Simulation summary

## O diffusion in bulk Rh
RPBE+D4 results
remark: the same calculation in r2SCAN missed its lab check
diffusion activation energy Q, including any defect formation: 1.44 eV

## Mo self-diffusion along the Σ19 (116)[1-10] symmetric tilt grain boundary in bcc Mo
GGA-PBEsol results
remark: the same calculation in r2SCAN missed its lab check; may depend on the cell's width
[33$\bar{1}$] diffusion activation energy, migration plus any defect formation: 3.04 eV
activation energy in the easiest direction minus the bulk value: -3.14 eV

## Cl migration in bulk Cu
RPBE results
remark: the same calculation in r2SCAN missed its lab check
diffusion activation energy Q, including any defect formation: 1.25 eV

## volume diffusion of O in fcc Al
GGA-PBEsol results
remark: the same calculation in r2SCAN missed its lab check
diffusion activation energy Q, including any defect formation: 1.04 eV

## Cr diffusion along the Σ7(321)[$\bar{1}$11] STGB in fcc Au
RPBE results
remark: the same calculation in r2SCAN missed its lab check
[$\bar{1}$11] diffusion activation energy, migration plus any defect formation: 0.72 eV